When Bi3O4Br in #123 is calculated with DFT-PBEsol, the lowest optical phonon at the zone centre (negative if imaginary) is 55.24 cm⁻¹, the mean electronic relative permittivity is 6.840 and the long-wavelength refractive index (mean over directions) is 2.615.
We ran hybrid DFT (HSE06) on Zr4C2PSe in #187 and found that its lowest optical phonon at the zone centre (negative if imaginary) is 107.8 cm⁻¹.
When TiNbCo5Ni in #25 is calculated with PET-OMat-S (machine-learned potential), the lowest optical phonon at the zone centre (negative if imaginary) is 154.7 cm⁻¹.
We ran DFT-PBEsol on TiWCo9Cu in #160 and found that its lowest optical phonon at the zone centre (negative if imaginary) is 110.7 cm⁻¹.
We ran DFT-PBEsol on MgPt5Al4 in P4/mmm and found that its lowest optical phonon at the zone centre (negative if imaginary) is 42.98 cm⁻¹.
We ran PET-OMat-S (machine-learned potential) on Zr4NbC4 in I4/m and found that its lowest optical phonon at the zone centre (negative if imaginary) is 194.6 cm⁻¹.
When LuHfZr2N4 in #10 is calculated with hybrid DFT (HSE06), the lowest optical phonon at the zone centre (negative if imaginary) is 123.0 cm⁻¹.
When LaIr2Ga2 in #139 is calculated with SevenNet-l3i5 (machine-learned potential), the lowest optical phonon at the zone centre (negative if imaginary) is 48.76 cm⁻¹.